We ran r²SCAN on a neutral O vacancy in SrTiGeO₅ (P2₁/c) (4e site (0.05, 0.18, 0.58), under O-rich conditions) and found that its formation energy is 3.81 eV.

We ran r²SCAN on a random alloy of MgSi0.625Ge0.375P2 (I-42d) and found that its E_f is -0.48 eV per atom.

We ran r²SCAN on a (001)-oriented surface of Gd₂Si₂O₇ (P2₁/c) (outermost layer O, subsurface O and GdO₂) and found that its filled surface-state position with respect to the VB maximum is 0.26 eV, its offset of the empty surface band minimum below the bulk CBM is 0.21 eV and its mean in-plane tensile surface stress is 0.5 N/m.

When substitutional F on the O site in 2H-CuAlO₂ (P6₃/mmc) (growth conditions giving the lowest defect formation energy) is calculated with r2SCAN with HSE06 band edges, the formation energy in the +1 charge state with the Fermi level at the valence band maximum is 0.63 eV and the formation energy in the -1 charge state with the Fermi level at the valence band maximum is 6.70 eV.

We ran DD-RSH-CAM on the H interstitial in chalcopyrite Ga₀.₅Al₀.₅As (I4̄2d) and found that its (+/−) CTL above the VBM is 0.98 eV and its (+/−) CTL below the CBM is 1.15 eV.

We ran HSE06 on substitutional Pr on the Mg site in Mg₂NbN₃ (C2/c) (remark: further charges may be stable; 4f levels left out) and found that its (+/0) CTL above the VBM is 2.07 eV and its (+/0) CTL below the CBM is 0.23 eV.

We ran r2SCAN with HSE06 band edges on a native Ti interstitial in TiSn₂O₄ (P4₂/mbc) and found that its emission linewidth at 300 K for hole capture by the +3 charge state is 0.50 eV.

When a neutral Cd vacancy in MgCd3Se4 (P-43m) (Cd-rich) is calculated with r2SCAN+rVV10, the formation energy is 4.01 eV.